Within DD-RSH-CAM, PbGeTeO6 (P312, #149) is found to have a computed minimum direct band gap of 4.905 eV.

K2MgCl2I2 (I4/mmm, #139) was studied in GW (G0W0 from PBEsol), where its threshold energy for strong absorption (10 per micrometer) equals 7.126 eV, its optical reflectance for 589 nm light equals 6.886 %, its index of refraction at 589 nm equals 1.712, its Im(ñ) at 589 nm equals 0.000, its index of refraction at 193 nm equals 2.084 and its Im(ñ) at 193 nm equals 0.079.

Within HISS+SOC, Nb3SnGe5 (C2, #5) (at the lattice parameters of V3SnGe5) is found to have a computed energy gap of 0.00 eV.

Pb3CdSSe3 (P4mm, #99) (under biaxial strain of -0.5% in the (001) plane) was studied in rSCAN (remark: doubtful: the gap is so narrow that the bands may be crossed or inverted), where its computed minimum direct band gap equals 0.554 eV.

In3Ag2Co2Sb3 (P3m1, #156) ([1-100] axis strained uniaxially by -3.6%) was studied in rVV10, where its density of electronic states g(E) within roughly 0.2 eV on either side of the Fermi level equals 0.550 states/eV per atom.

ordered Co2FeSi0.75Ge0.25 (Pm-3m, #221) was studied in WC, where its net spin moment equals 1.33 μB per atom.

Zr3Ti3CN2 (P31m, #157) was studied in GGA-PBEsol, where its average volume per atom equals 14.3 Å³/atom.

HT-TiPtGe (+1.5% [001]/[100] shear strain) was studied in TM, where its computed energy gap equals 0.00 eV.